DFT results

r²SCAN run on MgAg2Zn (space group Fm-3m), (110) surface, ending in MgAg2Zn over MgAg2Zn finished: isotropic part of the surface stress tensor (positive for tension) = 1.3 N/m